Simulation summary

Task: estimate the r²SCAN result for a Zn atom (bonded to 4 O; 3.51 Å from the defect) at interstitial H (charge -1; as H on metal; nearest metals In at 1.8 Å, Ga at 2.7 Å, Zn at 2.8 Å, Ga at 3.1 Å and In at 3.3 Å) in low-density amorphous InGaZnO4 (4.75 g/cm³) (remark: not checked against measurements; a learned potential made the glass; usually not the lowest form at this charge; without the cell's charged background, about 0.2 eV higher per unit of positive charge; with the core hole its sign may differ).
Answer: initial-state chemical shift of the Zn 1s binding energy from its mean in the defect-free film 0.12 eV and ΔEB(Zn 1s, initial state) with respect to the same site in the defect-free cell -0.06 eV